Within HISS, orthorhombic MgRuGa in Amm2 is found to have a V/N of 14.5 Å³ per atom. Within r2SCAN, rhombohedral LaAlS3 in R-3c (+3% uniaxial strain along [1-100]) is found to have a V/N of 20.7 Å³ per atom. orthorhombic Mg2SbP3 in Cmc2_1 was studied in PBEsol, where its V/N equals 24.8 Å³ per atom. Sr3TiAl2O9 in P-3m1 (+3% uniaxial strain along [0001]) was studied in PBEsol, where its V/N equals 11.4 Å³ per atom.